Simulation summary

When an O atom (bonded to 2 In and 2 Zn; 3.25 Å from the defect) at an O vacancy (charge 0; the missing O was bonded to 1 In, 1 Ga and 1 Zn; nearest metals Zn at 1.7 Å, Ga at 1.7 Å, In at 2.5 Å, Ga at 2.6 Å and In at 2.9 Å) in amorphous form of InGaZnO$_4$ is calculated with DFT-r2SCAN (remark: not checked against measurements; a learned potential made the glass; includes a lasting rearrangement of the glass; with the core hole its sign may differ), the O 1s XPS binding energy shift (initial-state approximation) referenced to the mean of all O sites in the defect-free film is 0.48 eV and the defect-induced initial-state shift in the O 1s binding energy of the same atom is -0.02 eV.